Simulation summary

formula  symmetry  case  theory  remark  result  expt.
InCu$_3$K$_2$S$_4$  P4$_2$/mcm, No. 132  -  DFT-PBE  -  volume 21 Å³ per atom  -
NiW$_2$C$_2$  I4/mmm, No. 139  -  DFT (r2SCAN)  -  bulk modulus K 278 GPa  -
TlK  P$\bar{6}$, No. 174  -  DFT (r2SCAN)  the magnetic order is undecided  net magnetic moment μ 0.1 μ_B/atom  -
CoPS  Pmn21  -  hybrid DFT (HSE06)  -  theoretical VBM–CBM gap 1.2 eV  CoPS (pyrite-type derivative, tetragonal): band gap 0.4 eV (298 K)
BeCo$_2$Si$_2$  P$\bar{3}$m1, No. 164  -  DFT (r2SCAN)  -  volume 11 Å³ per atom  -
Ag$_2$TeBr$_4$  P$\bar{1}$, No. 2  -  r2SCAN+rVV10  -  formation energy from the elements -0.3 eV per atom  -
Au$_2$RbBr$_6$Cl  Cc, No. 9  gap: HSE06, wavelength: 589, thickness: 500  an independent-particle absorption spectrum (r2SCAN+rVV10, shifted to HSE06's gap)  -  theoretical absorption onset relative to the band gap 0.10 eV; polarization anisotropy of the absorption onset 0.06 eV; α at λ = 589 nm 9.02 per μm; maximum theoretical power conversion efficiency (PCE) of a solar absorber layer 500 nm thick 26.5 %; refractive index at 589 nm 3.03; optical anisotropy Δn (589 nm) 1.060  -
DyRh3C  Pm-3m  -  DFT (r2SCAN)  -  formation energy from the elements -0.6 eV per atom  -
HIO$_3$  P2$_1$2$_1$2$_1$, No. 19  -  hybrid DFT (HSE06)  -  theoretical VBM–CBM gap 4.5 eV  -
FeMo2O4  I41/amd  -  r2SCAN+U  -  volume 12 Å³ per atom  -
Ba$_2$PCl  R$\bar{3}$m, No. 166  -  DD-RSH-CAM with spin-orbit coupling  -  theoretical VBM–CBM gap 2.3 eV  -
URh2In  I4/mmm  -  DFT (r2SCAN)  -  formation energy from the elements -0.6 eV per atom  -
ReMnLi$_2$O$_6$  R3, No. 146  -  DFT (r2SCAN)  -  D$_{calc}$ 6.08 g/cm³; ΔE vs. competing phases 75 meV per atom; atomization energy per atom 5.10 eV per atom  -
Ag2AlCrO4  P-3m1  -  r2SCAN+U  -  volume 11 Å³ per atom  -
PdKRb  Fmmm, No. 69  -  DFT (r2SCAN)  -  theoretical VBM–CBM gap 0.0 eV  -
CsNi3S4  P6/mmm  -  r2SCAN+rVV10  the magnetic order is undecided  net magnetic moment μ 0.1 μ_B/atom  -